Computed values

[HSE06 hybrid DFT] CdHf5 [No. 123], +1% uniaxial strain along [100]: calculated band gap E_g = 0.00 eV